Within r2SCAN ΔSCF on r2SCAN+rVV10 geometries, a surface Hf atom (bonded to 6 O, and to N of the adsorbate; 1.0 Å below the adsorbate-free surface's top heavy atom; one of 2 alike) beside the adsorbed product of the step O-H* + ZrCp(NMe2)3 → O-Zr(C5H5)(NMe2)2* + HNMe2 on hydroxylated monoclinic HfO2(001), with 7.6 bridging OH per nm² (coverage 0.95 per nm²) (remark: its lab check passed, but had no case like this; its calibration, in a metal, may not carry over; the product may have lower forms; less sure for a transition metal in a compound) is found to have a core-level Hf 4f7/2 binding energy (from the vacuum level of the adsorbate-free surface, calibrated to one measured line) of 21.47 eV.
Within r2SCAN+rVV10, the reaction Fe(hfac)2* → Fe vacancy + Fe(hfac)2(g) at a top Fe atom (originally bonded to 5 Cl) on FeCl2(10-14) (simulation cell with a 1.50 nm² cross-section parallel to the surface) (remark: not checked against measurements; includes a rearrangement of the surface; the vacancy's form may be peculiar to r2SCAN+rVV10) is found to have a desorption energy of the etch product of 1.21 eV.
O3 adsorbed on bare Ru(10-10) (coverage 1.09 per nm², intact) was studied in vdW-DF2 (remark: the same calculation in r2SCAN+rVV10 missed its lab check; at best metastable, as a reacted form is lower in r2SCAN+rVV10), where its adsorption energy (negative if bound) equals -3.72 eV.
A Sc_Hf-Ti_Hf pair in ordered Hf0.5Zr0.5O2 (Pc, #7) (polar orthorhombic phase, Hf and Zr in alternate (001) planes, charge 0, spin 1/2, about C1 symmetry, nucleus: Hf with 7 O at 2.02 to 2.41 Å, 4.68 Å from the atom with the most spin) was studied in HSE (remark: hardly checked against measurements for such a metal; a lower, rearranged state exists; the isotropic part lacks core polarization), where its isotropic ¹⁷⁷Hf hyperfine coupling a equals 0.48 MHz and its axial ¹⁷⁷Hf hyperfine coupling b (A∥ = a + 2b) equals 0.90 MHz.
Within HSE06 on r2SCAN geometries, an O atom (neighbours Ga at 1.83 Å (which has 4 O), Ga at 1.91 Å (5 O), Zn at 1.91 Å (4 O); 1.79 Å from the defect) at an O vacancy (charge +2; the missing O was bonded to 1 In, 1 Ga and 1 Zn; nearest metals Zn at 1.7 Å, Ga at 1.9 Å, In at 2.3 Å, Ga at 3.5 Å and Ga at 3.8 Å) in amorphous multicomponent oxide with In, Ga and Zn cations in a mole ratio of 2:3:1 (remark: such values missed their lab check; a learned potential made the glass) is found to have a quadrupole coupling C_Q of ¹⁷O of 5.25 MHz and a field-gradient asymmetry η of 0.49.
O vacancy close to the Si(001)/HfO2 interface (1.1 Å into the amorphous HfO2 from interface 1, the upper (001) face of Si against HfO2, total charge 0, reaction: the O vacancy + H2 → 2 H on its cations) was studied in r2SCAN+rVV10 (remark: one path at one site in one model; the bonds that change differ from those named; more than one step, with one saddle converged; not checked against measurements), where its energy of the transition state relative to the neutral site alone and H2 in the gas equals 0.85 eV.
Within harmonic transition-state theory on rev-vdW-DF2, the reaction H2* + F* → HF* + H* on Si-terminated HfSi(210) (axes b < c < a) (remark: this method missed its lab check on barriers) is found to have a log10 of the forward rate constant in s⁻¹ (200 °C, per site at unit coverages) of -4.4, a log10 of the forward rate constant in s⁻¹ (300 °C, per site at unit coverages) of -1.6, a log10 of the forward rate constant in s⁻¹ (400 °C, per site at unit coverages) of 0.5 and a log10 of the backward rate constant in s⁻¹ (300 °C, per site at unit coverages) of 10.0.
substitutionally Sn-doped MgZnO2 (Pmc21), Sn_Mg on 3.12% of the Mg sites, 6.6×10²⁰ cm⁻³ (non-SOC calculation, ordered alloy host at its undoped r2SCAN lattice constants, periodic neutral impurity array) was studied in r²SCAN (remark: not checked against measurements), where its shift on doping of the lowest level into which the valence band edge splits equals -0.255 eV, its spectral weight of the lowest level into which the valence band edge splits equals 7 %, its shift on doping of the second-lowest level into which the valence band edge splits equals -0.012 eV, its spectral weight of the second-lowest level into which the valence band edge splits equals 64 %, its shift on doping of the third-lowest level into which the valence band edge splits equals 0.118 eV and its spectral weight of the third-lowest level into which the valence band edge splits equals 20 %.
hafnium solute at the Σ9 (221)[1-10] coincidence-site-lattice symmetric tilt boundary in bcc molybdenum (area per solute atom of 0.89 nm²) was studied in GGA-PBEsol (remark: the same calculation in r2SCAN missed its lab check), where its segregation energy from a substitutional site in bulk Mo (negative if bound) (most stable site) equals -1.14 eV.
The etch step (*O)SiCl3 + Cl2(g) → *OCl + SiCl4(g) (Cl2 breaking the last Si-O back bond; once the site has reacted with 2 HCl) on OH-terminated SiO2(101) (α-cristobalite, single silanols, 4.9 OH nm⁻²) (computational cell spanning 1.63 nm² in the surface plane) was studied in transition-state theory on rev-vdW-DF2//r2SCAN+rVV10 (remark: r2SCAN+rVV10 missed its lab check on barriers; a lower path may exist), where its log10 of the rate of crossing the barrier in s⁻¹ (from the gas at 1 Torr, per free site, 25 °C) equals -36.0, its log10 of the rate of crossing the barrier in s⁻¹ (from the gas at 1 Torr, per free site, 250 °C) equals -19.8, its log10 of the rate of crossing the barrier in s⁻¹ (from the gas at 1 Torr, per free site, 600 °C) equals -11.0, its log10 of the rate constant of crossing the barrier in s⁻¹ (from the adsorbed state, 25 °C) equals -30.6, its log10 of the rate constant of crossing the barrier in s⁻¹ (from the adsorbed state, 250 °C) equals -12.7 and its log10 of the rate constant of crossing the barrier in s⁻¹ (from the adsorbed state, 600 °C) equals -3.2.
A Re_W-H_i pair in 2H-WSe2 (2H polytype, at the measured lattice, charge 0, atom: Re with 6 Se at 2.44 to 2.58 Å and 2 W at 2.97 to 2.99 Å, part of the defect) was studied in r²SCAN, where its Bader charge of Re (ground state) equals 0.54 e.
Within GGA-PBEsol, perovskite-phase CaTiO3 with 1 bismuth and 1 lithium co-substituted for calcium in every 8 formula units (most favorable arrangement found, cell and ions relaxed, space group Pm, pseudo-cubic axes with a ≤ b ≤ c, monodomain fixed-strain response at 0 K) (remark: the same calculation in r2SCAN+rVV10 missed its lab check; the perovskite cell's tilts and polarity may come from its cation order; the cell is polar, so this may be a frozen ferroelectric's response; r2SCAN+rVV10 overestimates undoped CaTiO3's permittivity) is found to have a permittivity between fields of ±1 MV/cm (along a) of 151, a polarization induced by 1 MV/cm (along a) of 13.32 μC/cm² and an energy density stored at 1 MV/cm (along a) of 5.98 J/cm³.
Within r2SCAN ΔSCF on r2SCAN+rVV10 geometries, a surface Ti atom (bonded to 5 O, and to F of the adsorbate; 0.6 Å below the adsorbate-free surface's top heavy atom) beside reacted ClF3 (split into ClF2 (on O) and F (on Ti)) on bare anatase TiO2(101) (coverage 0.86 per nm²) (remark: its lab check passed, but had no case like this; other products may be lower; less sure for a transition metal in a compound) is found to have an initial-state part of the Ti 2p3/2 shift (relative to the substrate's own line) of 0.17 eV.
An O atom (bonded to 1 Ga and 2 Zn; 2.70 Å from the defect) at an O vacancy with one H 2.3 Å away (charge -1; as H on metal; the missing O was bonded to 1 Ga and 3 Zn; the metals nearest to the vacant site are Zn at 1.3 Å, Ga at 1.5 Å, Zn at 2.0 Å, Zn at 2.4 Å and Zn at 3.5 Å) in amorphous Ga-Zn oxide (Ga:Zn = 1:5) was studied in HSE06 on r2SCAN geometries (remark: such values missed their lab check; a learned potential made the glass; metals trap two of the electrons, and in HSE06 such forms are almost never as stable as charge +1), where its quadrupole coupling C_Q of ¹⁷O equals 5.20 MHz.
NH3-mediated hydrolytic cleavage of the Si–Si bond of the silicon model cluster Si(SiH3)2F-SiH3 in water (associative pathway, 3 additional explicit waters, etchant concentration 1 mol/L) was studied in r2SCAN-D4/SMD//B3LYP-D4 (remark: this method missed its lab check), where its Gibbs energy of the reactant complex relative to the separated reactants (25 °C) equals 21.3 kJ/mol, its Gibbs energy of the first transition state relative to the separated reactants (Si-O forms and H transfer, 25 °C) equals 22.9 kJ/mol, its Gibbs energy of the first intermediate relative to the separated reactants (adduct, 25 °C) equals 20.7 kJ/mol, its Gibbs energy of the second transition state relative to the separated reactants (Si-Si breaks, 25 °C) equals 48.1 kJ/mol, its Gibbs energy of the second intermediate relative to the separated reactants (with the bond broken and a new group on the center, 25 °C) equals 47.2 kJ/mol and its Gibbs energy of the product complex relative to the separated reactants (25 °C) equals -81.9 kJ/mol.
An O atom (bonded to 3 In and 1 Zn at 2.07 to 2.45 Å) in amorphous In-Zn-O with In:Zn = 1:3 (melt-quench model no. 7, without defects) was studied in HSE06 on r2SCAN geometries (remark: such values missed their lab check; a learned potential made the glass), where its quadrupole coupling C_Q of ¹⁷O equals 4.49 MHz.